DFT results

am-InGaZnO₄, O atom (neighbours Zn at 1.97 Å (which has 4 O), Zn at 1.98 Å (4 O), In at 2.09 Å (5 O), Zn at 2.27 Å (4 O); 2.37 Å from the defect) at an O vacancy (charge 0; the missing O was bonded to 1 In and 3 Zn; nearest metals Zn at 1.7 Å, Zn at 1.9 Å, In at 2.0 Å, Zn at 2.5 Å and Ga at 3.5 Å); HSE06 on r²SCAN geometries (remark: such values missed their lab check; a learned potential made the glass; it may ionize in a larger cell); C_Q(¹⁷O) -2.36 MHz; EFG asymmetry parameter η 0.53
bare Ru(0001), bis(ethylcyclopentadienyl)ruthenium adsorbed on a full inhibitor layer of 1,2,4-triazole (bound by triazole → C2H3N3*; 3.8 per nm²), 1.57 nm² cell; r²SCAN+rVV10 (remark: not checked against measurements); non-dissociative adsorption energy (negative if bound) -0.89 eV
Si-I, Zn–C defect pair (ZnSi–CSi), q = -2; r²SCAN (remark: such values missed their lab check; one k-point can split like atoms by about 0.3 eV; the frozen core may make Si's shifts 10 to 20% too large); initial-state EB(defective) − EB(pristine) for Si 2p, averaged over 3 atoms 2.4 Å from the defect center -0.07 eV; initial-state EB(defective) − EB(pristine) for Si 2p, averaged over 3 atoms 3.1 Å from the defect center -1.19 eV; initial-state EB(defective) − EB(pristine) for Si 2p, averaged over 5 atoms 3.8 Å from the defect center -0.46 eV; initial-state EB(defective) − EB(pristine) for Si 2p, averaged over 5 atoms 4.1 Å from the defect center -0.68 eV; initial-state EB(defective) − EB(pristine) for Si 2p, averaged over 3 atoms 4.5 Å from the defect center -0.51 eV
amorphous indium zinc oxide with an atomic In:Zn ratio of 5:1, O atom (bonded to 1 In and 2 Zn at 1.93 to 2.07 Å), sample 2, generated by quenching, no defect introduced; LAK on r²SCAN geometries (remark: such values missed their lab check; a learned potential made the glass); C_Q(¹⁷O) 3.20 MHz
ZrO₂ in space group Pca2₁ (No. 29), (111) film, biaxial strain ε = +1%, uniform switching, oxygen passing through the cation planes via the Pbcm structure; r²SCAN (remark: the same calculation in r2SCAN+rVV10 missed its lab check; real films switch at far lower fields); Ec (intrinsic, max. path slope, forward) 15.0 MV/cm; ideal coercive field from the steepest point of the switching energy profile, backward 15.0 MV/cm
single Sn atom on freestanding GaS monolayer with one S vacancy in the top S layer, where the adatom comes to rest from above, 2D periodic sheet model with 63 atoms; r²SCAN+rVV10; highest occupied eigenvalue aligned to the electrostatic vacuum potential on the atom's side -5.70 eV; LUMO energy relative to the vacuum level on the atom's side -4.78 eV
the aqueous cleavage of the Si-C bond of Si(OH)3-CH2SiH3 (a cluster model of SiC or SiCO) by HF2⁻, 3 further explicit waters, etchant at 1 mol/L, an alternative to the lowest path found, dissociative path; ωB97M-V/C-PCM//B3LYP-D4 (remark: this method missed its lab check); free energy of activation ΔG_act (25 °C, max. rise from reactants or any prior minimum) 176.5 kJ/mol
random bcc W₀.₇₅Re₀.₂₅ at a shear displacement of b/2 on the (110) plane (b = 1/2[11̄1]), segregation not included; r²SCAN (remark: not checked against measurements); GSF energy 1498 mJ/m²